1. tetragonal Cu2Bi2O2SSe (P4mm), 2D form, 3-layer: rVV10 cleavage energy 2.12 J/m²
2. ilmenite nickel titanium trioxide (R-3), phosphorus dopant on an oxygen site (PO), 1 of 24 replaced: r2SCAN+rVV10 (remark: not the ground state) net spin moment of the cell 15 μB, largest spin moment on one atom 1.664 μB
3. monoclinic NbWMo (C2/m): HLE17 density of states within about 0.2 eV of the Fermi level 0.538 states/eV per atom
4. monoclinic YSc4In2N7 (C2/m), lead dopant on a scandium site (PbSc) (site 2 of 2), 1 of 8 replaced: DFT (PBEsol) (remark: doubtful: the moment doesn't fit the electron count, so bands are partly filled on this k-mesh) calculated widest gap near the Fermi level 0.855 eV, calculated gap between filled and empty levels 0.000 eV
5. PtAg3 (P-6m2), Mg substituting for Ag (next to 12 Ag), 16.7% Mg: DFT (LDA) density of states within about 0.4 eV of the Fermi level 0.374 states/eV per atom
6. tetragonal HfZrCoSi2 (I-4m2), (100)-oriented surface, film thickness 5.7 Å: PET-OMat-S (machine-learned potential) surface energy 1.67 J/m²
7. hexagonal ZrTa2AlC2 (P63/mmc), hafnium dopant on a zirconium site (HfZr), 1 of 8 replaced: DFT (r2SCAN) substitution energy -0.10 eV
8. hexagonal Co3Si (P63/mmc), copper dopant on a cobalt site (CuCo), 1 of 18 replaced: hybrid DFT (HSE06) density of states within about 0.4 eV of the Fermi level 0.435 states/eV per atom
9. rhombohedral Pt6Al3In5Si (R3): DFT (PBEsol) density of states within about 0.4 eV of the Fermi level 0.229 states/eV per atom, shear modulus (Hill average) 44.16 GPa, Young's modulus (Hill average) 119.7 GPa, highest zone-centre vibration of the computed cell 332.8 cm⁻¹, energy of mixing from Pt6In8Si and Pt6Al8Si in the R-3 structure 60.10 meV/atom, Poisson's ratio (Hill average) 0.356
10. ScPt3Ga3 (R-3), (10-11) surface, 11.0 Å film: DFT (LDA) density of states within about 0.2 eV of the Fermi level 0.392 states/eV per atom
11. tetragonal Ni6Zn2N (P4/mmm), mercury dopant on a zinc site (HgZn), 1 of 8 replaced: DFT (r2SCAN) density of states within about 0.4 eV of the Fermi level 0.736 states/eV per atom
12. Ti2CoCu (Fm-3m): DFT (PBEsol) elastic constant C44 45.66 GPa, Poisson's ratio (Hill average) 0.404, longitudinal speed of sound in a polycrystal 5.662 km/s, transverse speed of sound in a polycrystal 2.274 km/s, elastic Debye temperature 323.9 K
13. La3IrPd2Sn3 (P-62m), neutral Sn interstitial, 27-atom cell: DFT (r2SCAN) largest shift of a host atom 2.479 Å
14. monoclinic ordered PtS1.5Se0.5 (Cm), 2D form, 2-layer: HSE06+D3 (remark: doubtful) electron affinity 4.90 eV
15. tetragonal ordered Si0.75Ge0.25S2 (I-42m): HSE06+D3(BJ) (remark: doubtful: it includes the strain energy of another functional's geometry) formation energy -0.71 eV per atom
16. orthorhombic Cr2Se2ClI (Pmm2): r2SCAN+rVV10 volume 24.3 Å³ per atom
17. BaZrP2 (R-3m), neutral Zr vacancy, 28-atom cell, from the pure elements: hybrid DFT (HSE06) (remark: doubtful: it includes the strain energy of another functional's geometry) formation energy 8.28 eV
18. monoclinic Cu3GaAl2Se6 (C2), tin dopant on an aluminum site (SnAl) (site 1 of 3), 1 of 8 replaced: DFT (r2SCAN) calculated widest gap near the Fermi level 0.351 eV, calculated gap between filled and empty levels 0.000 eV
19. Ra2CaBi2 (Cc), Cs substituting for Ra (5-fold site), 1 in 12: DFT (r2SCAN) substitution energy 1.75 eV
20. orthorhombic TiIr5 (Cmmm), (100)-oriented surface, film thickness 7.6 Å: hybrid DFT (HSE06) density of states within about 0.2 eV of the Fermi level 0.786 states/eV per atom
21. rhombohedral NbSi4C5 (R3m), neutral silicon antisite on the niobium site (SiNb), 40-site supercell: hybrid DFT (HSE06) density of states within about 0.4 eV of the Fermi level 0.117 states/eV per atom
22. RhPd4Ni4 (I4/mmm), (100) surface, 7.9 Å film: PBEsol+DMFT largest lasting moment of a d shell in the paramagnet 0.606 μB, largest instantaneous moment of a d shell 1.266 μB, mass enhancement of the quasiparticles 2.170
23. Sn2Ge3C (Cm), neutral C vacancy, 30-atom cell: DFT (PBEsol) density of states within about 0.4 eV of the Fermi level 0.271 states/eV per atom
24. trigonal ZrPtSe2Te2 (P-3m1), neutral interstitial tellurium (Te(i)), 24-site supercell: r2SCAN-L density of states within about 0.4 eV of the Fermi level 0.380 states/eV per atom
25. monoclinic MgCdZnO3 (P2/m), gallium dopant on a zinc site (GaZn) (site 2 of 2), Ga doping level: 25%: hybrid DFT (HSE06) calculated widest gap near the Fermi level 1.626 eV, calculated gap between filled and empty levels 0.000 eV
26. orthorhombic ScTi2N3 (Immm), (010)-oriented surface, film thickness 6.4 Å: DFT (LDA) (remark: doubtful: it includes the strain energy of another functional's geometry) surface energy 1.72 J/m²
27. Ca2SiGeO6 (Fm-3m): EV93 mean electron effective mass 0.30 electron masses
28. Mo2CoNi (I4/mmm), (100) surface, 5.5 Å film: DFT (PBEsol) net magnetic moment 0.10 μB per atom
29. monoclinic Zr2PdSe6 (C2/m): PET-OMAD-S (machine-learned potential) (remark: without LO-TO splitting) highest zone-center phonon frequency 271 cm⁻¹
30. monoclinic CuCdAlTe3 (Cm), mercury dopant on a copper site (HgCu), 1 of 6 replaced: DFT (PBEsol) calculated widest gap near the Fermi level 0.495 eV, calculated gap between filled and empty levels 0.000 eV
31. monoclinic In6AlGa3P10 (C2): hybrid DFT (HSE06) density 4.376 g/cm³, mean distance to the nearest neighbour 2.464 Å, lattice constant a 5.707 Å, lattice constant b 28.77 Å, lattice constant c 5.708 Å, β of the conventional cell 90.03 °
32. triclinic MgAuF5 (P-1), neutral gold antisite on the magnesium site (AuMg), relative to the pure elements, supercell of 28 atoms: r2SCAN+D3(BJ) formation energy 9.17 eV